DFT results

BaScGaTe4 (P-42m) by r²SCAN → volume 37 Å³ per atom